Simulation summary

MnAg7AuCu2 (Cm) was studied in hybrid DFT (HSE06), where its DOS within ~0.4 eV of E_F equals 0.236 states/eV per atom, its degree of spin polarisation around E_F equals -6.05 % and its highest spin moment of any atom equals 4.530 Bohr magnetons.

Ta2NbIn2Se6 (R32) was studied in DFT (r2SCAN), where its DOS within ~0.4 eV of E_F equals 0.322 states/eV per atom.

Ru5Ni3 (P-6m2) was studied in DFT-PBEsol, where its ΔH_f equals 0.1 eV atom⁻¹.

A neutral H interstitial in Pt4Pd4Bi (I4/mmm) (27-atom cell, from the pure elements) was studied in DFT (r2SCAN), where its defect formation energy equals 0.2 eV.

Within rVV10, InSbSSe2 (P3m1) is found to have a harmonic average of the effective mass of holes over crystal directions of 0.424 m_e, a Voigt–Reuss–Hill shear modulus of 11.49 GPa, a polycrystalline Young's modulus (Hill) of 31.28 GPa, an elastic constant C11 of 71.98 GPa and an elastic constant C12 of 40.49 GPa.

Within hybrid DFT (HSE06), a neutral O vacancy in SrGa2O4 (I-42d) (28-atom cell, from the pure elements) (remark: doubtful: it includes the strain energy of another functional's geometry) is found to have a defect formation energy of 4.6 eV.

the (10-10) MgSc3In2 surface (P-3m1) (4.3 Å slab) was studied in hybrid DFT (HSE06) (remark: doubtful: it includes the strain energy of another functional's geometry), where its surface formation energy equals 1.3 J m⁻².

Within hybrid DFT (HSE06), an O_{N} center in Y4N3 (Pm-3m) (1 out of 24) (remark: doubtful) is found to have a DOS within ~0.4 eV of E_F of 0.295 states/eV per atom.

An Al_{Ag}× center in Ag3Al4 (R3) (28-atom supercell, Al-rich conditions) was studied in r²SCAN+SOC (remark: doubtful: it includes the strain energy of another functional's geometry), where its defect formation energy equals 0.1 eV.

A (10-10) slab of BaZrO3 (barium zirconium oxide) (R-3c) (5.1 Å slab) was studied in DFT-PBEsol, where its surface formation energy equals 1.2 J m⁻².

Within rev-vdW-DF2, a thin film exposing the (0001) face of Sc2Ni6Si (slab thickness of about 11 Å, surface indexed in the ordered cell) is found to have a WF of 4.7 eV.

Within DFT-PBEsol, TlO3Cl (R3m) is found to have a calculated energy gap of 4.4 eV.